Calculated properties

DFT-HSE06 run on monoclinic ZrO2 [P21/c], Ni on Zr's site, charge +1, spin 1/2, about C1 symmetry, nucleus: Zr with 7 O at 2.03 to 2.47 Å, 2.47 Å from the atom with the most spin (remark: hardly checked against measurements for such a metal; a lower, rearranged state exists; the isotropic part is numerically unsure by about 3 MHz; the isotropic part lacks core polarization) finished: smallest-magnitude principal value of the ⁹¹Zr hyperfine tensor = 5.94 MHz, intermediate-magnitude principal value of the ⁹¹Zr hyperfine tensor = 6.33 MHz, largest-magnitude principal value of the ⁹¹Zr hyperfine tensor = 7.19 MHz